Task: estimate the transition-state theory on rev-vdW-DF2//r²SCAN+rVV10 (no better than guessing on published processes) result for the initial uptake of (2,4-dimethylpentadienyl)(ethylcyclopentadienyl)ruthenium after the inhibitor bis(dimethylamino)dimethylsilane (100 Pa; a layer with a one-molecule gap in each cell wherever it stays) on bare Ru(0001) versus amorphous SiO2 with 4.1 OH per nm² (precursor at 10 Pa) (remark: this method missed its lab check on sticking probabilities; first steps on ideal surfaces, not a film's selectivity; one patch of a glass that a learned potential made; the slab has a lower form; this approach missed its lab check on selectivity; uptake on Ru(0001) may be too high; uptake on SiO2 is rough).
Answer: lg of the substrate-to-substrate uptake rate ratio, Ru(0001) divided by SiO2, T = 150 °C 13.8 and lg of the substrate-to-substrate uptake rate ratio, Ru(0001) divided by SiO2, T = 250 °C 10.9